First-principles data

When an O atom (bonded to 1 In and 3 Ga at 1.86 to 2.20 Å) in a-InGaZnO4 cooled at a rate of 270 × 10¹² K/s (undefected host, quenched structure no. 2) is calculated with LAK on r2SCAN geometries (remark: such values missed their lab check; a learned potential made the glass), the ¹⁷O quadrupole coupling C_Q (eQV_zz/h) is 2.47 MHz.
We ran DFT (PBEsol) on cation–anion co-doped tetragonal Hf0.5Zr0.5O2 (P42/nmc) with Al on 3.12% of cation sites and F on 1.56% of anion sites (relaxed lattice parameters and positions (zero stress), one Zr16Hf15AlO63F SQS, no configurational averaging) (remark: not checked against measurements) and found that its shortest lattice parameter of the pseudocubic cell is 5.053 Å, its intermediate-length cell edge in the pseudocubic setting is 5.054 Å and its longest pseudocubic axis is 5.175 Å.